First-principles data

* Si(100)-(2×1) surface with all dimers doubly occupied by Cl (one per dimer atom), one impact of a neutral 50 eV Ar atom, incident at 75° from the normal, on a line that passes 0.97 Å from Cl 1.9 Å above the top and 0.70 Å from Cl 1.9 Å above the top, slab at 0 K, depths below the host's highest atom, negative above it: r2SCAN molecular dynamics (remark: one trajectory, not a mean) depth z of the projectile 118.4 fs into the simulation -5.82 angstrom
* clean Pt(111) surface, one impact of a neutral 4 eV Xe atom, incidence angle 45° from the surface normal, impact parameters 1.69 and 0.41 Å to two top-layer Pt atoms, slab at 0 K, depth measured from the topmost host atom, positive inward: r2SCAN molecular dynamics (remark: one trajectory, not a mean) depth z of the projectile 1.3 fs into the simulation -4.28 angstrom, depth z of the projectile 27.2 fs into the simulation -3.83 angstrom, depth z of the projectile 53.7 fs into the simulation -3.36 angstrom, depth z of the projectile 80.2 fs into the simulation -2.90 angstrom, depth z of the projectile 107.3 fs into the simulation -2.46 angstrom, depth z of the projectile 131 fs into the simulation -2.19 angstrom
* clean monoclinic HfO2(-111) surface, one impact of a neutral 25 eV Cl atom, incident along the normal, aimed at a point 0.1 Å from the highest Hf atom, on a line that passes 1.69 Å from O at the top and 0.10 Å from Hf 0.9 Å below the top, slab at 0 K, depths below the host's highest atom, negative above it: r2SCAN molecular dynamics (remark: one trajectory, not a mean) depth z of the projectile 0.8 fs into the simulation -3.51 angstrom, depth z of the projectile 6.2 fs into the simulation -2.88 angstrom, depth z of the projectile 11.5 fs into the simulation -2.25 angstrom, depth z of the projectile 16.8 fs into the simulation -1.62 angstrom, depth z of the projectile 22.3 fs into the simulation -0.99 angstrom, depth z of the projectile 28.5 fs into the simulation -0.56 angstrom